Calculated properties

At the SevenNet-0 (machine-learned potential) level, TiGaH6 (space group R-3m) shows a lowest optical phonon at the zone centre (negative if imaginary) of 131.1 cm⁻¹.
According to rVV10, C12H8AgN5O3 (space group C2, no. 5) (at 2 GPa) has a lowest optical phonon at the zone centre (negative if imaginary) of 20.80 cm⁻¹.
At the PBEsol level, Sr2Pd3AgBi4 (space group P-4m2, no. 115) shows a lowest optical phonon at the zone centre (negative if imaginary) of -25.25 cm⁻¹.
At the MACE-MPA-0 (machine-learned potential) level, HfZr3O8 (space group R-3m) shows a lowest optical phonon at the zone centre (negative if imaginary) of 77.16 cm⁻¹.
According to PET-MAD-S 1.6 (machine-learned potential), Ti10Zn8GaGe (space group I4/mmm, no. 139) has a lowest optical phonon at the zone centre (negative if imaginary) of 64.43 cm⁻¹.
According to SOGGA, SrGaSiH (space group P3m1, no. 156) (-2.4% equibiaxial strain in (10-10)) has a lowest optical phonon at the zone centre (negative if imaginary) of 143.6 cm⁻¹.
At the EAM (force field) level, NiAg4Al5 (space group P3m1) (remark: doubtful: it relaxed to a cell whose proportions differ from the given one's by over 8%) shows a lowest optical phonon at the zone centre (negative if imaginary) of 22.70 cm⁻¹.
According to SevenNet-l3i5 (machine-learned potential), Cu5InF8 (space group R-3m, no. 166) has a lowest optical phonon at the zone centre (negative if imaginary) of -64.47 cm⁻¹.
According to HISS+SOC, InAsS4 (space group I-4, no. 82) has a lowest optical phonon at the zone centre (negative if imaginary) of 76.79 cm⁻¹.
According to MACE-MPA-0 (machine-learned potential), Y2Ni3InGe4 (space group P-4m2, no. 115) has a lowest optical phonon at the zone centre (negative if imaginary) of 52.35 cm⁻¹.
At the HSE06+D3(BJ) level, C26H18Se2 (space group P-1, no. 2) (at 1 GPa) shows a lowest optical phonon at the zone centre (negative if imaginary) of 35.67 cm⁻¹.
According to PBEsol, Ta4IrCd3 (space group Pmmm, no. 47) has a lowest optical phonon at the zone centre (negative if imaginary) of 68.10 cm⁻¹.
At the PET-OMat-S (machine-learned potential) level, Ca2Cd3Cu2 (space group C2/m, no. 12) shows a lowest optical phonon at the zone centre (negative if imaginary) of 65.09 cm⁻¹.
At the r²SCAN level, Cd2Pb (space group Fm-3m, no. 225) shows a lowest optical phonon at the zone centre (negative if imaginary) of 77.19 cm⁻¹.
In the lab, unstrained BeO (P63mc) shows a refractive index of 1.679 (long-wavelength limit, n infinity). In the lab, unstrained BeO (alpha, P63mc) shows an electronic permittivity of 3 (300 K, approximate). In the lab, unstrained BeO (bromellite, P63mc) shows a size of the birefringence of 0.015 (at 589 nm). According to PBEsol, beryllium oxide (BeO) (space group P42/mnm, no. 136) (+1% equibiaxial strain in (001)) has a lowest optical phonon at the zone centre (negative if imaginary) of 186.1 cm⁻¹, a mean electronic relative permittivity of 3.046, a long-wavelength refractive index (mean over directions) of 1.745 and a birefringence (extraordinary less ordinary index) of -0.020.
At the MACE-MPA-0 (machine-learned potential) level, Re3MoS4Te4 (space group R3m) shows a lowest optical phonon at the zone centre (negative if imaginary) of 71.85 cm⁻¹.
According to SevenNet-l3i5 (machine-learned potential), IrCo5Al6 (space group Cmmm, no. 65) has a lowest optical phonon at the zone centre (negative if imaginary) of 115.3 cm⁻¹.
At the PET-OMat-S (machine-learned potential) level, CuCo5Ge3 (space group P63/mcm, no. 193) shows a lowest optical phonon at the zone centre (negative if imaginary) of 19.18 cm⁻¹.
At the MACE-MPA-0 (machine-learned potential) level, Mn6AlGe (space group P-6m2, no. 187) (remark: not the ground state) shows a lowest optical phonon at the zone centre (negative if imaginary) of 75.28 cm⁻¹.
At the PET-OMAD-S (machine-learned potential) level, B4Al2PSb5 (space group P3m1, no. 156) shows a lowest optical phonon at the zone centre (negative if imaginary) of 38.89 cm⁻¹.
At the SevenNet-l3i5 (machine-learned potential) level, Au4ZnCdO8 (space group F-43m, no. 216) shows a lowest optical phonon at the zone centre (negative if imaginary) of -339.4 cm⁻¹.
At the PET-OMat-S (machine-learned potential) level, Cr3Mn (space group Cmcm, no. 63) shows a lowest optical phonon at the zone centre (negative if imaginary) of 129.2 cm⁻¹.
According to PBEsol, Zr3ZnIn2 (space group P4/mmm, no. 123) has a lowest optical phonon at the zone centre (negative if imaginary) of 75.73 cm⁻¹.
According to PBEsol, Cs2GaH4F (space group P4/mmm, no. 123) has a lowest optical phonon at the zone centre (negative if imaginary) of 49.81 cm⁻¹, an onset of strong absorption (10 per μm) of 3.637 eV, a reflectance at 589 nm of 10.58 %, a refractive index at 589 nm of 1.964, an extinction coefficient at 589 nm of 0.020 and a refractive index at 193 nm of 1.805.
At the MACE-MPA-0 (machine-learned potential) level, α-niobium dioxide (space group I41/a, no. 88) (-0.5% equibiaxial strain in (001)) shows a lowest optical phonon at the zone centre (negative if imaginary) of 68.10 cm⁻¹.
At the r²SCAN level, Cd4SeSTe2 (space group Aem2, no. 39) shows a lowest optical phonon at the zone centre (negative if imaginary) of 30.91 cm⁻¹.
At the SevenNet-l3i5 (machine-learned potential) level, Au2Mg3 (space group R-3m, no. 166) shows a lowest optical phonon at the zone centre (negative if imaginary) of 47.49 cm⁻¹.
According to EAM (force field), TiAg4Cu5 (space group P3m1, no. 156) has a lowest optical phonon at the zone centre (negative if imaginary) of 26.16 cm⁻¹.
According to PET-OMat-S (machine-learned potential), CoAu7 (space group I4/mmm, no. 139) (remark: not the ground state) has a lowest optical phonon at the zone centre (negative if imaginary) of 51.88 cm⁻¹.
At the PET-OMat-S+D3(BJ) (machine-learned potential) level, MgZn4SeTe4 (space group R3m, no. 160) shows a lowest optical phonon at the zone centre (negative if imaginary) of 24.66 cm⁻¹.
According to PBEsol, Hg3PI3 (space group Pm, no. 6) has a lowest optical phonon at the zone centre (negative if imaginary) of 17.69 cm⁻¹.
At the PET-OMAD-S (machine-learned potential) level, LiAgIn2Sn2Se8 (space group Imm2, no. 44) shows a lowest optical phonon at the zone centre (negative if imaginary) of 36.09 cm⁻¹.